First-principles data

According to r2SCAN+rVV10, a Si dangling bond (backed by two O and one Si) near the interface of SiO2 on Si(111) (1.4 Å into the amorphous SiO2 from interface 1, total charge 0, reaction: Si• + HCl → Si-Cl + H) (remark: one path at one site in one model; not checked against measurements) has a ΔE_rxn (separated reactants → separated products) of -0.30 eV.
According to DFT (r2SCAN), a Si dangling bond (backed by three Si) near the interface of HfSiO4 on Si(001) (0.6 Å into the Si from interface 1, the upper (001) face of Si against HfSiO4, total charge 0, reaction: Si• + HCl → Si-Cl + H) (remark: one path at one site in one model; not checked against measurements) has a ΔE_rxn (separated reactants → separated products) of 1.09 eV.
At the hybrid DFT (HSE06) level, a dangling bond of As3≡Ga• type near the GaAs(110)/HfO2 interface (1.0 Å into the GaAs from interface 2, the lower (110) face of GaAs against HfO2, total charge 0, reaction: Ga• + HF → Ga-F + H) (remark: one path at one site in one model; not checked against measurements) shows a ΔE_rxn (separated reactants → separated products) of 0.60 eV.
According to r2SCAN+rVV10, a Ge DB (Si3≡Ge•) near the relaxed-Si0.75Ge0.25(001)/SiO2 interface (0.5 Å into the Si0.75Ge0.25 from interface 2, total charge 0, reaction: Ge• + H2 → Ge-H + H) (remark: one path at one site in one model; the same calculation in HSE06 missed its lab check) has a ΔE_rxn (separated reactants → separated products) of 1.31 eV.